Calculated properties

At the HISS level, orthorhombic gadolinium cobalt lead silicide GdCoPbSi2 (space group Ama2) (remark: doubtful: it includes the strain energy of another functional's geometry) shows an energy relative to the I4mm order of -33.22 meV/atom.
At the PBE0-1/3+SOC level, Rb2I3BrF2 (space group Amm2) (Amm2 order with 0% unlike pairs) (remark: doubtful: it includes the strain energy of another functional's geometry) shows an energy relative to the I4mm order of 28.91 meV/atom.